Calculated properties

Task: estimate the r2SCAN+rVV10 result for a single Ni adatom on monolayer 1T-ZrS2.
Answer: minimum adatom–S distance at the TS of the lowest-barrier hop 2.08 angstrom, height above the topmost atom of the clean surface at the saddle point of the lowest-barrier hop 0.58 angstrom, Bader charge in the transition state (TS) of the easiest hop 0.26 e and Hirshfeld spin moment (absolute value) of the diffusing adatom at the top of the lowest hopping barrier 0.00 μ_B